DFT results

Q: What does r2SCAN give for an AlZr$_4$N$_3$(10$\bar{1}$1) slab (space group P6$_3$/mmc) (top layer Zr, then N (out of ZrN), Al (out of AlZr), Zr, Zr, Zr, N, N, ZrN, AlZr, N and Zr)?
A: The work function is 3.0 eV.

Task: estimate the r2SCAN result for a dilute Ga impurity in tetragonal Mo$_5$Si$_3$ (space group I4/mcm) (remark: it replaces Si).
Answer: heat of solution at saturation 0.14 eV and change of volume 2.1 Å³ per solute atom